DFT results

Within HSE06, manganese replacing boron in cubic BN (F4̄3m, no. 216) (charge +2, spin 1, about Td symmetry, nucleus: B with 4 N at 1.54 to 1.58 Å, 2.63 Å from the atom with the most spin, mean of 12 alike) (remark: in a test radical the isotropic part was over 25% off the all-electron value) is found to have an isotropic ¹¹B hyperfine coupling constant of 7.22 MHz and an A_dip(¹¹B) (A∥ = A_iso + 2A_dip) of 1.76 MHz.

B on Si's site next to Ga on Si's site in 4H-SiC (P63mc) (4H polytype, charge -1, spin 1/2, on the hexagonal site of Si and the hexagonal site of Si, about C1 symmetry, nucleus: B with 4 C at 1.67 to 1.82 Å, part of the defect, 1.67 Å from the atom with the most spin) was studied in r2SCAN on HSE06 geometries (remark: in a test radical the isotropic part was over 25% off the all-electron value), where its isotropic ¹¹B hyperfine coupling constant equals -19.9 MHz and its A_dip(¹¹B) (A∥ = A_iso + 2A_dip) equals 1.56 MHz.